First-principles data

When trigonal Be6S5O [#157] ((0001) in-plane biaxial strain of +1.6%) is calculated with r2SCAN (remark: without LO-TO splitting), the highest Γ-point phonon frequency is 658 cm^-1.
When hexagonal NiSn [#194] is calculated with BEEF-vdW (remark: without LO-TO splitting), the highest Γ-point phonon frequency is 238 cm^-1.
We ran LDA on PbSn3Se2S2 [Cmmm] and found that its ΔEf is -0.50 eV/atom.
When trigonal InGa2N3 [#156] ((0001) in-plane biaxial strain of +2.4%, no out-of-plane cell relaxation) is calculated with PBEsol, the strain-induced change in total energy is 15.62 meV atom⁻¹ and the avg. in-plane stress (+ = tension) is 8.421 GPa.
When anti-La2O3-type magnesium nitride is calculated with revTPSS, the cell volume per atom is 11.7 Å^3/atom.
We ran PBEsol on monoclinic BaSr5SSe3Te2 [#8] ([100] axis strained uniaxially by -0.8%) and found that its cell volume per atom is 32.0 Å^3/atom.
We ran AM05 on cubic ZrCr2Mn [#216] and found that its DOS within ~0.2 eV of EF is 0.716 states/eV per atom and its average band velocity magnitude at EF is 3.885 10⁵ m/s.
When tetragonal Mg4GeSe5 [#87] ((001) in-plane biaxial strain of +1.5%) is calculated with HSE06, the theoretical smallest valence-to-conduction band gap at the same k-point is 1.759 eV.
When monoclinic MgSF [#12] is calculated with RPA@r2SCAN, the ΔEf is -2.36 eV/atom.
We ran PBEsol on orthorhombic In3AlP2Sb2 [#35] and found that its ΔEf is -0.14 eV/atom.
We ran HSE06 on tetragonal NaLi2SeCl [#107] and found that its theoretical smallest valence-to-conduction band gap at the same k-point is 3.694 eV.
When monoclinic Bi2InTe3SeCl [#8] is calculated with PBEsol, the cell volume per atom is 30.2 Å^3/atom.